Computed values

Task: estimate the HSE result for a (10-10)-oriented surface of YbHg3 (P63/mmc) (film 11.2 angstroms in thickness) (remark: 4f levels left out).
Answer: calculated band gap 0.00 eV

Task: estimate the optPBE-vdW result for Zr6CuTe2 (P-62m).
Answer: calculated band gap 0.00 eV

Q: What does HSE give for the (10-10) surface of MnNi3Ga2 (P-3m1) (3.5 Å film)?
A: The calculated band gap is 0.00 eV.

Q: What does HISS give for the (101) surface of Ta2Nb2Ru (I4/mmm) (9.4 Å film)?
A: The calculated band gap is 0.00 eV.

Q: What does r²SCAN give for a (001)-oriented surface of NbRh (Pmma) (film 14.4 angstroms in thickness)?
A: The calculated band gap is 0.00 eV.
In experiments on bulk NbRh (phase not stated), the band gap is 0 eV (a metal, no gap).

Q: What does HSE give for a (10-10)-oriented surface of TiPdIn (P-62m) (film 11.0 angstroms in thickness)?
A: The calculated band gap is 0.00 eV.

Q: What does r²SCAN give for HfZr2Ti2N5 (Immm)?
A: The calculated band gap is 0.00 eV.

Task: estimate the HSE result for a (100)-oriented surface of Zr2Ge (P4/nmm) (film 9.8 angstroms in thickness).
Answer: calculated band gap 0.00 eV